DFT results

Neutral V_Si (next to 5 Si, 4 Ti and 1 W) in Ti3WSi8 (C222, no. 21) (24-atom supercell) was studied in r2SCAN, where its mean outward relaxation of the nearest neighbours around the defect equals -0.016 Å and its maximum change in position of a host atom equals 0.089 Å.
Within HSE12s, actinium oxybromide (P4/nmm, no. 129) is found to have a computed min. direct gap of 5.618 eV.